intermetallic Ca2PtNi3 (R-3m, #166); DFT-HSE06; density of states N(E) averaged over approximately E_F ± 0.2 eV 0.433 states/eV per atom
tungsten hemiboride (I4/mcm, #140), +1.5% (110) biaxial strain, out-of-plane dimension fixed; AM05; density of states N(E) averaged over approximately E_F ± 0.2 eV 0.589 states/eV per atom
Hf4C2AsSe (P-6m2, #187); HSE12s+SOC; density of states N(E) averaged over approximately E_F ± 0.2 eV 0.283 states/eV per atom
intermetallic IrAgCuAl (F-43m, #216); HISS; density of states N(E) averaged over approximately E_F ± 0.2 eV 0.269 states/eV per atom; ⟨v_F⟩ 9.759 10⁵ m/s